Relaxed structures from a DFT study of an extra Cl atom in amorphous W64B20N16

They can include metastable forms, forms that only their symmetry keeps from distorting, and reference structures, such as a clean host or a free molecule. Many lattices were held, and may come from another functional. Learned potentials proposed many of the starting structures, and made any amorphous part.

A cell of the glass with one added Cl atom (22 B, 1 Cl, 18 N and 70 W atoms), relaxed in r2SCAN:
111
Lattice="11.2352 -0.11 0.1272 -0.1084 11.122 -0.0003 0.1273 0.0018 10.972" pbc="T T T"
W 0.531 0.42 0.119
N 8.263 5.093 0.171
W 8.156 2.898 0.292
N 0.447 9.414 0.284
W 0.325 7.287 0.592
W 4.233 5.673 0.946
W 3.213 0.693 1.139
W 10.135 4.725 1.083
B 10.13 1.878 1.154
N 2.632 4.3 1.179
W 6.161 7.665 1.338
W 9.831 9.586 1.33
W 1.139 2.744 1.431
B 7.665 9.275 1.639
W 5.434 10.323 1.631
W 8.128 0.47 1.666
W 5.914 2.269 1.686
W 7.137 5.039 1.813
W 3.176 8.027 1.826
N 5.404 4.23 2.198
W 1.196 9.901 2.243
W 1.703 5.795 2.357
W 9.053 7.438 2.63
N 4.848 6.889 2.672
N 6.421 0.612 2.811
W 3.68 3.412 2.839
B 10.762 5.939 2.795
B 0.239 7.633 2.886
B 3.318 10.337 2.902
W 8.491 2.731 3.046
W 10.711 0.517 3.111
B 6.932 8.81 3.104
B 8.461 9.819 3.179
N 1.716 3.242 3.395
W 2.101 1.253 3.849
W 10.923 3.527 3.758
W 8.868 5.148 3.843
W 4.779 8.835 3.831
W 4.733 0.805 3.889
W 6.571 6.721 3.993
W 6.004 4.026 4.191
W 3.947 5.981 4.195
W 1.879 8.33 4.297
W 10.412 9.043 4.26
W 7.776 0.521 4.467
N 1.99 5.79 4.462
B 9.8 1.652 4.643
N 7.295 2.533 4.734
B 3.225 10.33 4.783
W 0.088 6.091 4.894
B 4.163 2.806 4.961
W 7.497 9.138 5.198
W 2.065 3.835 5.312
N 7.474 5.271 5.268
W 1.095 10.707 5.585
B 3.598 8.662 5.652
W 8.643 6.943 5.922
W 0.172 2.167 6.032
N 9.415 8.876 6.026
W 5.165 10.305 6.125
W 9.676 10.893 6.089
W 5.964 1.951 6.208
W 8.68 2.583 6.234
W 2.559 6.64 6.375
W 3.324 1.334 6.535
W 5.304 7.477 6.473
W 4.31 4.518 6.61
N 10.393 6.197 6.693
W 6.916 4.908 7.197
N 6.605 9.105 7.241
N 8.839 4.004 7.547
N 2.017 10.968 7.49
W 7.424 0.082 7.649
W 0.361 4.912 7.554
Cl 0.376 8.796 7.559
W 2.896 9.126 7.607
B 5.09 0.55 7.917
B 9.382 1.226 7.873
N 0.273 2.909 7.973
B 2.51 5.24 8.126
W 0.477 0.848 8.283
W 2.328 3.074 8.302
W 7.216 7.332 8.313
B 9.548 10.727 8.256
N 5.218 4.848 8.427
W 10.002 7.016 8.452
W 5.047 2.778 8.556
W 7.686 2.611 8.721
W 5.158 9.445 8.817
W 4.216 6.635 8.913
W 1.516 7.139 8.917
W 3.24 0.516 9.249
N 8.711 8.419 9.23
W 9.098 4.87 9.28
W 10.449 9.357 9.712
W 6.362 5.167 10.044
B 11.092 5.573 9.986
W 9.317 0.733 10.128
W 11.05 2.958 10.097
B 6.045 7.627 10.131
W 6.105 0.684 10.217
B 1.92 2.066 10.321
W 1.887 4.902 10.352
B 6.152 2.933 10.507
W 2.466 9.224 10.495
W 7.598 9.675 10.452
B 4.339 10.43 10.723
B 2.849 6.988 10.775
B 4.453 7.975 10.836
W 3.901 2.963 10.908
W 8.601 7.18 10.95

A cell of the glass after its guest was taken out (22 B, 18 N and 70 W atoms), relaxed in r2SCAN:
110
Lattice="11.2352 -0.11 0.1272 -0.1084 11.122 -0.0003 0.1273 0.0018 10.972" pbc="T T T"
W 0.545 0.45 0.137
N 8.242 5.092 0.151
W 8.172 2.889 0.286
N 0.494 9.437 0.297
W 0.361 7.288 0.561
W 4.231 5.663 0.961
W 3.22 0.724 1.143
W 10.135 4.726 1.06
B 10.137 1.882 1.158
N 2.627 4.299 1.185
W 6.159 7.645 1.333
W 9.835 9.581 1.272
W 1.134 2.774 1.457
B 7.667 9.26 1.618
W 5.44 10.311 1.618
W 8.14 0.457 1.657
W 5.929 2.258 1.677
W 7.138 5.02 1.815
W 3.188 8.027 1.847
N 5.407 4.212 2.215
W 1.22 9.915 2.249
W 1.666 5.802 2.341
W 9.028 7.426 2.622
N 4.846 6.872 2.674
N 6.427 0.592 2.804
W 3.676 3.402 2.84
B 10.723 5.906 2.797
B 0.172 7.608 2.854
B 3.366 10.354 2.855
W 10.713 0.466 3.125
W 8.498 2.706 3.056
B 6.926 8.806 3.103
B 8.485 9.796 3.164
N 1.724 3.262 3.419
W 10.925 3.478 3.79
W 8.85 5.122 3.845
W 4.746 0.847 3.881
W 2.088 1.252 3.882
W 4.757 8.824 3.865
W 6.56 6.724 3.993
W 6.008 4.016 4.209
W 3.94 5.985 4.216
W 1.849 8.249 4.252
W 10.419 9.018 4.263
W 7.771 0.489 4.463
N 1.991 5.842 4.468
B 9.795 1.595 4.657
N 7.309 2.52 4.742
B 3.222 10.375 4.694
W 0.075 6.058 4.859
B 4.169 2.826 4.973
W 7.501 9.129 5.218
W 2.059 3.866 5.332
N 7.452 5.268 5.274
W 1.133 10.609 5.57
B 3.413 8.875 5.703
W 8.637 6.929 5.895
W 0.18 2.123 6.032
N 9.449 8.837 6.046
W 5.137 10.328 6.128
W 9.708 10.849 6.112
W 5.977 1.947 6.219
W 8.703 2.586 6.227
W 2.517 6.738 6.427
W 3.322 1.367 6.541
W 5.194 7.523 6.481
W 4.284 4.539 6.616
N 10.421 6.204 6.66
W 6.911 4.959 7.221
N 6.589 9.132 7.232
N 8.821 4.021 7.537
N 2.022 10.963 7.456
W 0.345 4.883 7.566
W 7.444 0.072 7.66
W 2.782 9.148 7.765
B 5.091 0.556 7.926
B 9.398 1.206 7.866
N 0.293 2.863 7.972
B 2.489 5.253 8.129
W 0.463 0.756 8.222
W 2.325 3.073 8.293
W 7.21 7.381 8.294
B 9.554 10.687 8.279
N 5.207 4.878 8.431
W 10.064 7.032 8.36
W 5.071 2.808 8.549
W 7.7 2.616 8.709
W 5.152 9.461 8.814
W 4.178 6.644 8.948
W 1.422 7.167 8.929
N 8.821 8.412 9.216
W 3.237 0.566 9.258
W 9.111 4.898 9.272
W 10.614 9.328 9.713
B 11.075 5.571 9.975
W 9.343 0.723 10.132
W 11.058 2.949 10.076
W 6.346 5.166 10.059
B 6.057 7.642 10.119
W 6.123 0.681 10.199
B 1.938 2.108 10.358
W 1.874 4.889 10.354
W 7.628 9.643 10.416
B 6.169 2.932 10.502
W 2.512 9.231 10.471
B 4.346 10.472 10.721
B 2.828 6.997 10.801
W 3.929 2.994 10.906
B 4.453 7.917 10.855
W 8.615 7.172 10.956

A cell of the glass after its guest was taken out (22 B, 18 N and 70 W atoms), relaxed in r2SCAN:
110
Lattice="11.2352 -0.11 0.1272 -0.1084 11.122 -0.0003 0.1273 0.0018 10.972" pbc="T T T"
W 0.518 0.44 0.091
N 8.295 5.053 0.13
W 8.174 2.921 0.304
N 0.466 9.421 0.284
W 0.332 7.28 0.617
W 10.196 4.697 1.032
W 4.228 5.659 0.96
W 3.198 0.723 1.136
B 10.11 1.881 1.185
N 2.611 4.294 1.186
W 6.168 7.617 1.322
W 9.833 9.559 1.273
W 1.086 2.756 1.452
B 7.657 9.243 1.604
W 5.436 10.296 1.584
W 8.128 0.438 1.66
W 5.915 2.259 1.677
W 7.168 4.996 1.823
W 3.143 8.001 1.877
N 5.409 4.22 2.208
W 1.186 9.915 2.25
W 1.704 5.737 2.413
N 4.839 6.864 2.684
W 9.011 7.414 2.695
N 6.404 0.581 2.789
B 10.766 5.941 2.776
W 3.666 3.429 2.854
B 0.3 7.655 2.881
B 3.322 10.346 2.906
W 10.681 0.433 3.104
W 8.509 2.679 3.089
B 6.957 8.771 3.106
B 8.475 9.783 3.151
N 1.679 3.267 3.393
W 4.776 8.823 3.837
W 4.729 0.834 3.879
W 2.085 1.274 3.862
W 8.898 5.09 3.924
W 10.911 3.321 3.981
W 6.561 6.696 3.988
W 6.017 4.002 4.188
W 3.91 5.972 4.246
W 10.388 9.023 4.266
W 1.894 8.45 4.389
W 7.711 0.44 4.474
N 1.929 5.696 4.512
B 9.775 1.484 4.714
N 7.3 2.488 4.743
W 0.072 6.332 4.845
B 3.274 10.368 4.814
B 4.184 2.857 4.957
W 2.107 3.835 5.324
N 7.424 5.229 5.288
W 7.533 9.038 5.257
W 1.103 10.674 5.592
B 3.629 8.704 5.706
W 8.572 6.763 6.066
N 9.41 8.789 6.107
W 5.197 10.332 6.14
W 5.94 1.981 6.211
W 0.12 2.106 6.196
W 8.678 2.518 6.237
W 9.673 10.824 6.177
W 2.458 6.7 6.391
W 3.313 1.395 6.513
W 5.272 7.49 6.493
W 4.27 4.528 6.657
N 10.326 6.364 6.849
W -0.003 8.322 6.809
N 6.591 9.094 7.231
W 6.872 4.893 7.258
N 2.067 11.035 7.437
N 8.813 3.987 7.481
W 2.769 9.179 7.638
W 7.428 0.086 7.697
W 0.289 5.145 7.673
B 5.056 0.568 7.921
B 9.535 1.17 7.926
N 0.217 3.162 7.925
W 0.319 0.149 8.246
B 2.487 5.249 8.151
W 2.241 3.086 8.268
W 7.262 7.373 8.404
B 9.28 10.556 8.385
N 5.187 4.883 8.505
W 5.048 2.797 8.572
W 7.738 2.649 8.754
W 5.13 9.451 8.847
W 4.138 6.676 8.92
W 1.421 7.182 8.946
W 9.03 5.013 9.148
N 8.891 8.226 9.148
W 3.166 0.564 9.233
W 10.628 9.103 9.612
W 11.001 2.891 9.994
B 10.982 5.696 9.988
W 6.356 5.276 10.095
B 6 7.661 10.13
W 6.099 0.68 10.183
W 9.348 0.737 10.161
B 1.869 2.151 10.32
W 1.82 4.892 10.375
W 2.459 9.209 10.45
W 7.707 9.592 10.383
B 6.16 2.938 10.515
B 4.296 10.476 10.713
B 2.792 6.974 10.819
W 3.885 2.983 10.899
W 8.811 7.107 10.908
B 4.408 7.954 10.883

A cell of the glass after its guest was taken out (22 B, 18 N and 70 W atoms), relaxed in r2SCAN:
110
Lattice="11.2352 -0.11 0.1272 -0.1084 11.122 -0.0003 0.1273 0.0018 10.972" pbc="T T T"
N 8.261 5.102 0.143
W 0.545 0.495 0.163
W 8.179 2.91 0.313
N 0.498 9.457 0.325
W 0.356 7.29 0.557
W 4.244 5.673 0.935
W 10.184 4.7 1.011
W 3.199 0.75 1.131
B 10.15 1.941 1.214
N 2.627 4.324 1.192
W 6.154 7.651 1.32
W 9.851 9.58 1.305
W 1.136 2.805 1.491
B 7.671 9.266 1.601
W 5.453 10.314 1.594
W 8.148 0.459 1.663
W 5.932 2.271 1.678
W 7.151 5.018 1.814
W 3.193 8.044 1.818
N 5.41 4.226 2.21
W 1.658 5.824 2.346
W 1.245 9.918 2.256
W 9.005 7.431 2.632
B 10.717 5.927 2.742
N 4.835 6.88 2.669
N 6.422 0.596 2.795
W 3.681 3.421 2.837
B 0.165 7.618 2.84
B 3.393 10.365 2.824
W 10.681 0.406 3.145
W 8.513 2.696 3.088
B 6.927 8.804 3.093
B 8.486 9.799 3.174
N 1.73 3.279 3.441
W 8.881 5.095 3.838
W 4.74 0.858 3.872
W 2.075 1.265 3.896
W 10.951 3.308 3.936
W 4.752 8.816 3.852
W 6.56 6.717 3.976
W 6.021 4.019 4.196
W 3.951 5.99 4.245
W 1.848 8.223 4.248
W 10.422 9.008 4.279
W 7.731 0.467 4.471
N 1.986 5.872 4.461
B 9.773 1.501 4.71
B 3.221 10.374 4.656
N 7.311 2.514 4.756
W 0.053 6.047 4.819
B 4.173 2.855 4.957
W 7.487 9.116 5.216
N 7.458 5.261 5.251
W 2.061 3.907 5.356
W 1.145 10.574 5.567
B 3.401 8.901 5.691
W 8.63 6.899 5.877
N 9.42 8.81 6.046
W 0.166 2.066 6.132
W 5.143 10.336 6.12
W 5.946 1.976 6.208
W 8.697 2.545 6.249
W 9.701 10.806 6.179
W 2.506 6.753 6.437
W 3.316 1.411 6.533
W 5.178 7.523 6.479
W 4.303 4.553 6.606
N 10.434 6.228 6.629
W 6.915 4.95 7.209
N 6.579 9.125 7.226
N 2.073 10.992 7.426
N 8.825 4.012 7.525
W 0.37 4.93 7.535
W 7.429 0.096 7.657
W 2.793 9.167 7.755
B 5.078 0.572 7.918
B 9.48 1.203 7.897
N 0.288 2.971 7.949
B 2.502 5.249 8.123
W 0.368 0.309 8.245
W 2.312 3.075 8.28
W 10.06 7.036 8.328
W 7.224 7.377 8.281
N 5.222 4.884 8.437
B 9.344 10.626 8.353
W 5.076 2.82 8.551
W 7.716 2.623 8.723
W 5.149 9.466 8.821
W 4.19 6.649 8.921
W 1.427 7.166 8.938
W 3.207 0.589 9.245
N 8.851 8.402 9.218
W 9.107 4.918 9.255
W 10.674 9.304 9.719
W 11.055 2.895 10.02
B 11.073 5.589 9.958
W 6.358 5.212 10.066
B 6.068 7.66 10.105
W 6.092 0.696 10.185
W 9.354 0.773 10.157
B 1.931 2.157 10.366
W 1.868 4.887 10.357
W 7.682 9.68 10.383
B 6.181 2.945 10.506
W 2.493 9.239 10.463
B 4.322 10.49 10.72
B 2.84 7 10.782
B 4.456 7.933 10.828
W 3.939 3.017 10.904
W 8.621 7.189 10.958
